Within DFT (LDA), wurtzite-type GaN with Sc substituting 16.7% of the cations in c-axis-oriented columns (stress-free, Ga40Sc8N48 cell, uniform polarization reversal through the layered hexagonal structure) (remark: the same calculation in r2SCAN+rVV10 missed its lab check; real films switch at far lower fields) is found to have an intrinsic coercive field from the path's steepest slope (forward) of 32.9 MV/cm and an intrinsic coercive field from the path's steepest slope (backward) of 32.8 MV/cm.
gaseous RhBr3 (name: rhodium tribromide) was studied in r2SCAN-D4//ωB97X-D3(BJ) (remark: not checked against measurements; a ground state's spin is unsure), where its vertical ionization energy equals 9.05 eV, its vertical electron affinity equals 2.85 eV and its adiabatic electron affinity equals 3.93 eV.
the gas-phase dissociative ionization e⁻ + SbMe2(SMe) → SbMe2⁺ + SMe + 2 e⁻ was studied in ωB97M-V//ωB97X-D3(BJ) (remark: not checked against measurements), where its thermochemical threshold energy at 0 K equals 9.99 eV.
the gas-phase dissociation Zr(NEtMe)⁺ (rearranged) → Zr + NEtMe⁺ (rearranged) was studied in ωB97M-V//ωB97X-D3(BJ) (remark: not checked against measurements; an atom's spin-orbit lowering may be too small), where its dissociation energy at 0 K equals 2.92 eV.
the gas-phase reaction SiCl3(CH2CH2CH3) + Si(NH2)3 → SiCl2(CH2CH2CH3) + SiCl(NH2)3 (second reactant: a molecular model of a K centre, which is a threefold Si with an unpaired electron; surface modeled: silicon nitride) was studied in CCSD(T)//ωB97X-D3(BJ) (remark: not checked against measurements), where its reaction enthalpy at 298 K equals -31.2 kJ/mol.
Within optB88-vdW//PBE0-D3(BJ), the gas-phase reaction CH3NCHC(CH2)OH → CH3NCHCCH + H2O (remark: the same calculation in ωB97M-V missed its lab check on main-group barriers) is found to have an activation enthalpy at 298 K (one step) of 328.0 kJ/mol.
Within r2SCAN+rVV10, an antiparallel bilayer of CdBr2 on InSe with its upper layer shifted 1/6 of the cell's long diagonal from AbbA AcB stacking (sites lettered from the bottom, anions in capitals, strained to a common lattice, AbbA BaC is at 1/3) (remark: not checked against measurements) is found to have an energy relative to AbbA BaC stacking of 46.01 meV per unit cell, an interlayer spacing between the facing atomic planes of 3.587 Å and an electrostatic potential step (vacuum above minus below) of 37.7 mV.
2H-WSe2:Nb (P63/mmc, 12.5% W-site substitution, [Nb] = 2.0×10²¹ cm⁻³) (bulk layered crystal, periodic array of neutral dopants, at the undoped r2SCAN+rVV10 lattice, no spin-orbit coupling) was studied in TASK on r2SCAN+rVV10 geometries (remark: not checked against measurements), where its shift of the valence band edge on doping (aligned at the host's cores) equals 0.193 eV, its spectral weight kept by the valence band edge equals 94 %, its share of the valence band edge on Nb equals 12 %, its spin splitting of the valence band edge (minority minus majority) equals 0.018 eV, its shift of the conduction band edge on doping (aligned at the host's cores) equals 0.084 eV and its spectral weight kept by the conduction band edge equals 95 %.
A Ga atom (bonded to 4 O at 1.79 to 1.90 Å) (the higher in coupling of 2 such) in amorphous phase of In-Ga-Zn-O with 1:2:1 cation stoichiometry (defect-free, quenched sample 1) was studied in LAK on r2SCAN geometries (remark: such values missed their lab check; a learned potential made the glass; the sign means little, as η is near 1), where its quadrupole coupling C_Q of ⁷¹Ga equals 30.7 MHz.
Within PBE0-D3(BJ)//ωB97X-D3(BJ), the gas-phase dissociative electron attachment e⁻ + SiF2ClBr → SiFClBr⁻ + F (remark: not checked against measurements) is found to have a thermochemical threshold energy at 0 K of 3.64 eV.
Within PBE0-D3(BJ)//ωB97X-D3(BJ), the gas-phase ion-pair formation e⁻ + 1,4-C6H4F2 → C6H4F⁺ (SMILES Fc1cc[c]cc1) + F⁻ + e⁻ (parent molecule: 1,4-difluorobenzene) (remark: not checked against measurements) is found to have a thermochemical threshold energy at 0 K of 10.73 eV.
the gas-phase dissociative ionization e⁻ + Si(vinyl)F2 → SiF2⁺ + C2H3 + 2 e⁻ was studied in PBE0-D3(BJ)//ωB97X-D3(BJ) (remark: not checked against measurements), where its thermochemical threshold energy at 0 K equals 12.84 eV.
gaseous AlBr3⁻ (doublet, anion of: aluminium tribromide) was studied in ωB97X-D3(BJ), where its Al-Br distance (center to ligand) equals 2.355 Å and its Br-Al-Br angle equals 107 degrees.
An O atom (of a hydroxyl; neighbours Zn at 1.96 Å (which has 4 O), In at 2.22 Å (5 O); H at 0.963 Å; 0.96 Å from the defect) at interstitial H (charge -1; as a hydroxyl; nearest metals Zn at 2.4 Å, In at 2.7 Å, Ga at 3.0 Å, Zn at 3.4 Å and Zn at 4.0 Å) in amorphous InGaZnO4 of low density (4.75 g/cm³) was studied in r2SCAN ΔSCF (remark: a learned potential made the glass; metals trap two of the electrons, and in HSE06 such forms are almost never as stable as charge +1; includes a lasting rearrangement of the glass; without the cell's charged background, about 0.2 eV higher per unit of positive charge), where its core-level O 1s binding-energy shift (relative to its element's mean in the defect-free film) equals 1.41 eV.
Within DFT-r2SCAN, polar orthorhombic (Pca21) ZrO2 with uncompensated vacancies on 3.12% of the O sites ((111) film at -2% biaxial strain, Zr32O62 cell, single domain, axis 1 the long one and 3 along the polarization as counted from fluorite) (remark: not checked against measurements) is found to have a piezoelectric constant e33 of -2.36 C/m², a piezoelectric constant e31 of -1.30 C/m², a piezoelectric constant e32 of -1.97 C/m², a piezoelectric constant e15 of -0.15 C/m² and a piezoelectric constant e24 of 0.76 C/m².
(Mg, Zr)-codoped w-AlN with Mg on 8.33% and Zr on 8.33% of cation sites ((0001) film at 0% biaxial strain, one quasi-random Al40Mg4Zr4N48 cell) was studied in DFT-r2SCAN (remark: not checked against measurements), where its static permittivity perpendicular to c (at fixed strain) equals 8.62 and its static permittivity along c (at fixed strain) equals 11.17.
a shorted BaTiO3 FeCAP (P4mm phase, (001) orientation) with NiO2-terminated LaNiO3(001) on both sides (17 cation planes thick, ending in BaO, cubic perovskite LaNiO3 strained to fit the film, abrupt single-domain model, at the interface that the polarization points toward) was studied in r2SCAN+rVV10 (remark: not checked against measurements), where its areal density of contacts from the film's O to the electrode's Ni equals 6.4 per nm², its shortest length of contacts from the film's O to the electrode's Ni equals 1.93 Å, its mean length of contacts from the film's O to the electrode's Ni equals 1.93 Å, its areal density of contacts from the film's Ba to the electrode's O equals 25.4 per nm², its shortest length of contacts from the film's Ba to the electrode's O equals 2.80 Å and its mean length of contacts from the film's Ba to the electrode's O equals 2.80 Å.
CHNH* → CNH* + H* on the Ni/Si-terminated NiSi(010) surface (lattice parameters b < a < c) was studied in RPBE//rev-vdW-DF2, where its activation barrier from the adsorbed reactant equals 1.35 eV.
TiN/Ir(111) interface with fcc Ir and a thin melt-quenched TiN layer (layer of 45 atoms per nm², mean of 2 samples, 102 Å² surface cell) was studied in r2SCAN + Boltzmann transport (remark: this method missed its lab check; a learned potential made the layer; so thin a layer can crystallize, which makes the result depend on the cell), where its diffuseness 1 - p of electron scattering (share of drift momentum lost, 0 if specular) equals 0.689 and its added resistivity times thickness per surface of a thick film equals 4.04 μΩ cm nm.
The etch step (*Si)SiCl3 + Cl(g) → *Si• + SiCl4(g) (Cl• breaking the last Si-Si back bond; once the site has reacted with 2 Cl2) on Si(100)-(2×1), with one Cl on each dimer atom (1.18 nm² cell) was studied in HSE06-D3(BJ)//r2SCAN+rVV10 (remark: not checked against measurements; includes the strain of a crowded layer; without the halogen atom's spin-orbit coupling), where its adsorption energy before reaction (negative if bound) equals -0.30 eV and its reaction energy (from the separated reactants to the separated products) equals -4.20 eV.
hydrolysis of the Si–N bond in the silicon nitride cluster model Si(NHSiH3)3-NH2 by water in aqueous solution (3 further explicit waters, in pure water, associative path) was studied in ωB97M-V/C-PCM//B3LYP-D4 (remark: this method missed its lab check; ωB97M-V's Si-N barriers are far below those from measured etch rates), where its Gibbs energy barrier at 25 °C (largest rise from the reactants or any minimum reached first) equals 94.1 kJ/mol and its log10 of the Eyring rate per bond in s⁻¹ (25 °C, in pure water) equals -3.7.
Within harmonic transition-state theory on rev-vdW-DF2, the reaction Ru(Me-amd)2(CO)2* → Ru(CH3NC(CH3)NCH2)(Me-amd)(CO)2* + H* on Ru(0001) precovered with 5.0 H per nm² (1.59 nm² cell, Me-amd: N,N'-dimethylacetamidinate) (remark: this method missed its lab check on clean surfaces' barriers; the search may have missed a lower arrangement of the layer; may be too fast, as any rise to the separated fragments isn't counted) is found to have a log10 of the forward rate constant in s⁻¹ (200 °C) of 7.8, a log10 of the forward rate constant in s⁻¹ (300 °C) of 8.8, a log10 of the forward rate constant in s⁻¹ (400 °C) of 9.6 and a log10 of the reaction probability per collision from the gas (300 °C, if the layer doesn't block it) of 0.0.
Within harmonic transition-state theory on optB88-vdW//rev-vdW-DF2, adsorbed Ni(CH2CHCH2)2 + adsorbed H → adsorbed Ni(CH2CHCH2) + adsorbed CH3CHCH2 on Si-terminated NiSi2(111) (remark: the same calculation in rev-vdW-DF2 missed its lab check on barriers; the saddle is only one stage's, and another may be higher; DFT didn't follow the whole path) is found to have a log10 of the forward rate constant in s⁻¹ (200 °C, per site at unit coverages) of 5.9, a log10 of the forward rate constant in s⁻¹ (300 °C, per site at unit coverages) of 7.3, a log10 of the forward rate constant in s⁻¹ (400 °C, per site at unit coverages) of 8.3 and a log10 of the backward rate constant in s⁻¹ (300 °C, per site at unit coverages) of 3.0.
Ti-doped tetragonal Hf0.5Zr0.5O2 (P42/nmc) with 6.25% of the cation sites substituted (clamped to the polar phase's (001) plane at 0% biaxial strain, in its own lowest orientation, one quasi-random Hf15Zr15Ti2O64 cell) was studied in r2SCAN+rVV10 (remark: the tetragonal cell is distorted, and is tetragonal only on average), where its mean Born effective charge of Ti equals 5.17 e, its mean Born effective charge of Hf equals 5.31 e, its mean Born effective charge of Zr equals 5.39 e and its mean Born effective charge of O equals -2.67 e.